crystal; symmetry; functional; result
KTl2BiBr6; R3; r2SCAN+rVV10; "occupied Bi 6s band center relative to the valence band maximum -9.29 eV; bismuth 6p occupation number per atom 2.0; bromine 4p occupation number per atom 5.4; occupied Br 4p band center relative to the valence band maximum -1.36 eV"
PbAlO(BO3); Pnma; r2SCAN; B0 87 GPa